First-principles data

Si(111):H (one H per top-layer Si), reaction Si-H* + SiH3(NiPr2) → Si-SiH3* + HNiPr2 (ligand exchange on a hydrogen-ended surface), 1.15 nm² cell by rev-vdW-DF2//r²SCAN+rVV10 (remark: not checked against measurements) -> initial-state adsorption energy ΔE_ads (negative if energetically favourable) -0.44 eV, reaction energy with reactants and products at infinite separation -0.08 eV, ΔE (separated reactants → adsorbed products, before desorption) -0.38 eV, volatile by-product desorption energy 0.30 eV
α-cristobalite SiO2(101) surface with a single-silanol density of 4.9 nm⁻², reaction O-SiMe3* + HfCl4 → O-HfCl3* + SiMe3Cl (inhibitor's displacement; following O-H* + SiMe3(NMe2) → O-SiMe3* + HNMe2; the grafted Si is bonded to one O of the surface), 1.63 nm² cell by ωB97M-V//r²SCAN+rVV10 (remark: not checked against measurements) -> binding energy before reaction (negative if bound) -1.17 eV, energy of the separated products relative to the separated reactants -0.32 eV, energy of reaction from isolated reactants to isolated products, at the best site identified -0.39 eV, reaction energy ΔE, separated reactants → adsorbed products (before desorption) -0.78 eV, energy of desorption of the gaseous product 0.46 eV